Simulation summary

When TiPd6In in P4/mmm is calculated with r2SCAN, the computed VBM–CBM gap is 0.0 eV.
We ran r2SCAN on CaIn6Ga2 in C2/m and found that its computed VBM–CBM gap is 0.0 eV.
When Th(NO3)2(OH)2·2H2O in C2/c is calculated with HSE06, the computed VBM–CBM gap is 5.5 eV.
When Ag2HgSiTe4 in I-42m is calculated with GW (G₀W₀@HSE06), the computed VBM–CBM gap is 0.9 eV.
We ran HSE06 on BaB2S6 in Cmce and found that its computed VBM–CBM gap is 3.6 eV.
We ran r2SCAN on ordered Ge0.3125Si0.6875 in P1 and found that its computed VBM–CBM gap is 0.7 eV.
When KTlUBr6 in P-31c is calculated with r2SCAN+U, the computed VBM–CBM gap is 1.7 eV.
When MnTi2S6 in P-3m1 is calculated with HSE06, the computed VBM–CBM gap is 0.6 eV.